Computed values

| formula | space group | system | theory | result |
|---|---|---|---|---|
| Co6RhPt | Fm-3m, #225 | double counting: fixed, bands: pbesol, kelvin: 600 | PBEsol+DMFT at 600 K with a fixed double counting, paramagnetic | DMFT-calculated electronic gap of the paramagnet 0.0 eV; ratio of the DMFT effective mass to the band mass 2.30; DMFT electronic specific heat coefficient per formula unit 124.7 mJ/(mol K²); maximum single-axis long-lived local moment of the paramagnetic phase from DMFT 0.90 μB; largest DMFT instantaneous local moment m_inst along the spin quantisation axis 1.69 μB |
| ZrTiVMn3(02-21) surface | P-3m1, #164 | - | r2SCAN | surface energy γ 2.07 J m-2 |